Simulation summary

According to HSE06, ordered AgAlS₁.₅Te₀.₅ (C2) (+1.6% strain along the [001] axis, no transverse cell relaxation) (remark: doubtful) has a hole mass (harmonic mean over directions) of 1.230 m_e.